Simulation summary

When TiTa [Pmmn] (on the lattice of TiMo) is calculated with GGA-PBEsol, the B0 is 207 GPa.
We ran MACE-MPA-0 (machine-learned potential) on Ta₆FeSb₂ [P6̄2m] and found that its B0 is 212 GPa.
We ran SevenNet-0 (machine-learned potential) on Pd₄PtNi₅ [C2/m] and found that its B0 is 197 GPa.
We ran GGA-PBEsol on SrNa₂S₂ [I4/mmm] (on the lattice of SrAg2S2) and found that its B0 is 60 GPa.
When Ag5Cu3 [I4mm] is calculated with EAM (force field), the B0 is 129 GPa.
When CrFe₅Al₂ [I4/mmm] is calculated with PET-OMat-S (machine-learned potential), the B0 is 164 GPa.
When ZrRuOsAl [F-43m] is calculated with MACE-MPA-0 (machine-learned potential), the B0 is 214 GPa.
We ran GGA-PBEsol on MnHfSb₂ [P3̄m1] and found that its B0 is 74 GPa.
Measurements on Se (P3121) find a bulk modulus of 9.1 GPa (hexagonal, 298 K). When trigonal elemental selenium [P3₁21] is calculated with DFT-LDA (remark: doubtful: it relaxed to a cell whose proportions differ from the given one's by over 8%), the B0 is 41 GPa.
We ran HSE06 hybrid DFT on CoCu₇ [Fm3̄m] (remark: not the ground state; doubtful) and found that its B0 is 127 GPa.
We ran GGA-PBEsol on Nb2Co3Mo [R-3m] and found that its B0 is 252 GPa.
When double perovskite Ca₂LaTaO₆ is calculated with MACE-MPA-0 (machine-learned potential), the B0 is 126 GPa.
We ran MACE-MPA-0 (machine-learned potential) on Fe₅RhPt₂ [I4/mmm] and found that its B0 is 204 GPa.
We ran r2SCAN meta-GGA on Ba₂HfTaO₆ [P4/mmm] and found that its B0 is 185 GPa.
We ran optPBE-vdW on diindium selenide [P3̄m1] and found that its B0 is 20 GPa.
When Nb₁₀Si₇ [P3̄1m] is calculated with GGA-PBEsol, the B0 is 201 GPa.